formula  functional  remark  result
(ZrO2)0.726(Ta2O5)0.172(Al2O3)0.102 glass  r2SCAN+rVV10  a learned potential made the glass  density 6.025 g/cm^3; E 127.804 GPa; average cation coordination 6.082; mean bond distance 2.056 Å; E_form -3.404 eV/atom
(SnO2)0.71(WO3)0.16(MgO)0.13 glass  r2SCAN+rVV10  a learned potential made the glass  density 6.27 g/cm^3
amorphous As30Ge18Te52  r2SCAN+rVV10  a learned potential made the glass  density 5.25 g/cm^3
(Ga2O3)0.905(ZnO)0.095 glass  r2SCAN+rVV10  a learned potential made the glass  density 5.317 g/cm^3; E 115.858 GPa; average cation coordination 4.621; mean bond distance 1.901 Å; E_form -1.989 eV/atom
Ge14Te36Se50 glass  r2SCAN+rVV10  a learned potential made the glass  density 4.81 g/cm^3
(Al2O3)0.444(SiO2)0.496(La2O3)0.06 glass  r2SCAN+rVV10  a learned potential made the glass  density 3.150 g/cm^3; E 108.768 GPa; average cation coordination 4.533; mean bond distance 1.845 Å; E_form -3.165 eV/atom
Si0.81Al0.12Y0.07O0.487N0.945 glass  r2SCAN+rVV10  a learned potential made the glass  density 3.09 g/cm^3
amorphous La56Hf38Ti6 oxide  r2SCAN+rVV10  a learned potential made the glass  density 7.205 g/cm^3; E 94.159 GPa; average cation coordination 6.463; mean bond distance 2.318 Å; E_form -3.732 eV/atom
Hf0.52La0.39Mg0.09O0.949N0.511 glass  r2SCAN+rVV10  a learned potential made the glass  density 7.716 g/cm^3; E 107.806 GPa; average cation coordination 5.824; mean bond distance 2.279 Å; E_form -2.918 eV/atom
Ge43Te24Se33 glass  r2SCAN+rVV10  a learned potential made the glass  density 4.947 g/cm^3; E 24.306 GPa; mean coordination 2.850; mean bond distance 2.536 Å; E_form -0.069 eV/atom
Fe61Zr15B24 glass  r²SCAN  a learned potential made the glass  density 7.06 g/cm^3
amorphous Mg53Si47 oxynitride with 5% N  a learned potential  -  density 2.702 g/cm^3; number density n 81.012 atoms/nm³; mean coordination of the cations 4.436